DFT results

At the r2SCAN+SOC level, HfSiGe2O8 (Cmmm) (on the lattice of HfTiGe2O8) shows a computed bandgap of 2.4 eV. According to PET-OMat-S (machine-learned potential), the cesium gold aluminum hydride Cs2AuAlH6 (Cm) has a volume of 22 Å³ per atom. According to rev-vdW-DF2, PSCl (P3m1) has a B0 of 34 GPa. At the MACE-MPA-0 (machine-learned potential) level, intermetallic CoMg (Pm-3m) (remark: without LO-TO splitting) shows a highest optical phonon frequency at Γ of 250 1/cm.